formula	case	theory	remark	(+1/0) charge transition level above the a-InGa3Zn2O8 VBM [eV]
N on O's site near the interface of amorphous Al2O3 on amorphous InGa3Zn2O8	0.2 Å into the amorphous InGa3Zn2O8 from interface 1, at a site bonded to 1 Al + 1 Ga + 1 Zn	TASK	one site in one model; a metastable level in HSE06; the glass itself may hold the carrier; not converged with the cell's size; the same calculation in HSE06 missed its lab check	0.39